Computed values

According to GGA-PBEsol, intermetallic Fe2Co3Cu3 (space group #115) has a magnetization M of 1.26 μ_B/atom.
At the PBEsol+SOC level, the cesium sodium samarium chloride Cs2NaSmCl6 (space group #225) (4 GPa) shows a magnetization M of 0.50 μ_B/atom.
According to LDA, Ti2NbVO8 (space group Pmmm) has a magnetization M of 0.13 μ_B/atom.
According to B3LYP, the calcium lanthanum manganese oxide CaLa2MnO6 (space group #148) has a magnetization M of 0.30 μ_B/atom.
At the r²SCAN level, CoNi6Sb (space group P4/mmm) shows a magnetization M of 0.59 μ_B/atom.
According to r²SCAN, intermetallic Fe7Pt (space group #47) has a magnetization M of 2.49 μ_B/atom.
At the GGA-PBEsol level, the manganese platinum telluride MnPtTe (space group #160) (-1.5% uniaxial deformation along [1-100]) shows a magnetization M of 0.00 μ_B/atom.
At the GGA-PBEsol level, SrRhAg2F8 (space group I-4m2) (at 2 GPa) shows a magnetization M of 0.08 μ_B/atom.
At the r²SCAN level, intermetallic HfFe4Pt (space group #216) (moments aligned in the same direction) shows a magnetization M of 1.64 μ_B/atom.
At the HSE level, the rubidium lithium nickel fluoride Rb2LiNiF6 (space group #225) (ferromagnetic order) shows a magnetization M of 0.10 μ_B/atom.
According to LDA (VWN), the gadolinium zirconium antimonide GdZrSb (space group #139) has a magnetization M of 2.45 μ_B/atom.
At the GGA-PBEsol level, intermetallic IrCu2Ni (space group #139) (-2.4% biaxial strain parallel to (100)) shows a magnetization M of 0.19 μ_B/atom.
According to LDA, Mn2IrRh2PtAl2 (space group #82) has a magnetization M of 1.10 μ_B/atom.
According to vdW-DF-C09, LaIrSbO6 (space group #149) has a magnetization M of 0.10 μ_B/atom.
At the GGA-PBEsol level, intermetallic MnFeCo2Pt4 (space group #25) shows a magnetization M of 1.37 μ_B/atom.
At the HSEsol level, NiCN2 (nickel cyanamide) (space group #63) shows a magnetization M of 0.00 μ_B/atom.